First-principles data

| Compound | Case | Functional | Remark | Result |
|---|---|---|---|---|
| MeOH adsorbed on α-cristobalite SiO2(101) with 4.9 single silanols per nm² | coverage 0.61 per nm², intact | r²SCAN+rVV10 | - | adsorbate net charge from Bader analysis 0.03 e; adsorbate-induced shift of the vacuum level -0.36 eV |
| InGaZnO₄ (amorphous) | O atom (bonded to 2 Ga and 1 Zn; to 1 In, 1 Ga and 2 Zn without the defect; 3.77 Å from the defect) at interstitial H (charge +1; as a hydroxyl; nearest metals Ga at 2.3 Å, Zn at 2.6 Å, In at 2.8 Å, In at 2.9 Å and In at 3.0 Å) | r2SCAN | such values missed their lab check; a learned potential made the glass; includes a lasting rearrangement of the glass | C_Q (e²qQ/h) of ¹⁷O -3.97 MHz; EFG asymmetry parameter η 0.81 |